Simulation summary

Compound, Symmetry, System, Method, Remark, Result
gas-phase reaction NH2CH2CH2NH2 → 2 CH2NH2, -, -, a collision-limit estimate on ωB97M-V//PBE0-D3(BJ) with Lindemann falloff, not checked against measurements, "log k upper limit (base 10, k in s⁻¹) at 300 °C and 100 Pa N₂ -9.0"
the aqueous cleavage of the Ge-Si bond of GeH(GeH3)2-SiH3 (a cluster model of SiGe) by F⁻, -, "3 further explicit waters, etchant at 1 mol/L, an alternative to the lowest path found, direct path with no adduct", r2SCAN-D4/SMD//B3LYP-D4, "this method missed its lab check; rough, as a constrained structure stands in for a saddle; ωB97M-V's barriers for Ge and SiGe are far above those from measured etch rates", Δ‡G at 25 °C (greatest increase from the reactants or any preceding local minimum) 176.2 kJ/mol
"bare Ru(0001) versus hydroxylated monoclinic ZrO₂(1̄11), with 4.5 bridging OH per nm²", -, "initial uptake of bis(ethylcyclopentadienyl)ruthenium after the inhibitor butanal (100 Pa; a layer with a one-molecule gap in each cell wherever it stays), precursor pressure of 10 Pa", transition-state theory on optB88-vdW//r2SCAN+rVV10 (no better than guessing on published processes), "r2SCAN+rVV10 missed its lab check on sticking probabilities; first steps on ideal surfaces, not a film's selectivity; this approach missed its lab check on selectivity; uptake on Ru(0001) may be too high; uptake on ZrO2 is rough", decadic logarithm of the uptake rate ratio r(Ru(0001))/r(ZrO₂) at 150 °C 12.7; decadic logarithm of the uptake rate ratio r(Ru(0001))/r(ZrO₂) at 250 °C 11.3; decadic logarithm of the uptake rate ratio r(Ru(0001))/r(ZrO₂) at 350 °C 10.1
melt-quenched amorphous InGaZnO₄ (quench rate 3 K/ps), -, "O atom (bonded to 1 In and 2 Ga; 2.63 Å from the defect) at an O vacancy holding two H (charge 0; as two H on metals; the missing O was bonded to 2 In and 1 Ga; nearest metals Ga at 1.9 Å, In at 2.0 Å, In at 2.5 Å, Zn at 3.1 Å and Ga at 3.4 Å)", HSE06 on r2SCAN geometries, such values missed their lab check; a learned potential made the glass, ¹⁷O quadrupolar coupling constant C_Q 5.56 MHz
adlayer of iPr-dad on Si-terminated CoSi2(111), -, "1.49 nm² cell, iPr-dad: 1,4-diisopropyl-1,4-diazabutadiene", rev-vdW-DF2, not checked against measurements, "average chemisorption or physisorption energy per adsorbate at 0.7 per nm², negative if bound -2.55 eV; average chemisorption or physisorption energy per adsorbate at 1.3 per nm², negative if bound -2.46 eV; average chemisorption or physisorption energy per adsorbate at 2.0 per nm², negative if bound -1.96 eV"
glassy In₂O₃, -, "In atom (bonded to 5 O; 3.10 Å from the defect) at interstitial H (charge +1; as a hydroxyl; nearest metals In at 2.6 Å, In at 2.6 Å, In at 2.7 Å, In at 3.1 Å and In at 3.3 Å)", r2SCAN, "not checked against measurements; a learned potential made the glass; without the cell's charged background, about 0.2 eV higher per unit of positive charge; with the core hole its sign may differ", initial-state In 1s core-level binding energy shift relative to the In average in the defect-free film -0.18 eV; defect-induced initial-state shift in the In 1s binding energy of the same atom -0.05 eV
amorphous In-Ga oxide (In:Ga = 2:1), -, "In atom (bonded to 5 O; 2.80 Å from the defect) at interstitial H (charge -1; as a hydroxyl; nearest metals Ga at 2.4 Å, In at 2.7 Å, In at 2.8 Å, In at 2.8 Å and In at 3.2 Å)", LAK on r2SCAN geometries, "such values missed their lab check, which had only other elements; a learned potential made the glass; it may ionize in a larger cell; metals trap two of the electrons, and in HSE06 such forms are almost never as stable as charge +1", QCC C_Q for In-115 -125 MHz
gas-phase reaction SiHBr3 → SiBr3 + H, -, -, ωB97M-V//PBE0-D3(BJ), not checked against measurements, reaction enthalpy Δ_rH at T = 298 K 371.3 kJ/mol
gaseous GaHEt⁺, -, "singlet, cation of: ethylhydridogallium", ωB97X-D3(BJ), -, Ga(center)–H(ligand) distance 1.529 angstrom; Ga(center)–C(ligand) distance 1.916 angstrom; carbon–gallium–hydrogen angle 179 degrees
monoclinic hafnium(IV) oxide, P2₁/c, "Hᵢ-Al_Hf associate, charge 0, atom: O with 1 H at 0.98 Å, 1 Al at 2.18 Å and 2 Hf at 2.26 to 2.28 Å, 1.0 Å from the defect", r2SCAN ΔSCF, such values missed their lab check, O 1s binding energy shift with respect to the corresponding site in the pristine bulk 1.94 eV; O 1s BE shift referenced to the mean over O sites in the pristine host 1.69 eV; initial-state contribution to the O 1s core-level shift relative to the same site in the perfect crystal 1.25 eV; core-hole screening component of the oxygen 1s XPS chemical shift vs. the same crystallographic site in the defect-free crystal 0.69 eV
amorphous SiO₂ film surface with an areal OH density of 4.1/nm², -, "reaction O-H* + RuO4 → O-RuO3(OH)* at a full inhibitor layer of trimethoxy(phenyl)silane (bound by SiPh(OMe)3 + H* → SiC8H11O2* + CH4O; 2.1 per nm²), less one molecule per cell,, slab cell with a surface area of 1.45 nm²", r2SCAN+rVV10, one patch of a glass that a learned potential made; the reference layer relaxed to a lower form; the slab has a lower form, "reacting H-O distance at the transition state, shortest of 4 1.07 angstrom; longest reacting H–O bond distance in the transition-state structure, of 4 1.35 angstrom; r‡(Ru–O) for the reacting atoms 2.18 angstrom"
"β-Si₃N₄(0001) (NH₂: 6.0 nm⁻², NH: 6.0 nm⁻²)", -, "band of the antisymmetric N-H stretch of weakly hydrogen-bonded NH2 bonded to Hf and Si (one mode per cell) at the reacting site after the step N-HfCl3* + NH3 → N-HfCl2(NH2)* + HCl (earlier: HfCl4 binds at N-H and loses Cl as HCl), A_cell = 1.5 nm²", PBEsol, "not checked against measurements; the product may have lower forms; rough, from few k-points", IR intensity per cell summed over both in-plane directions 100 km/mol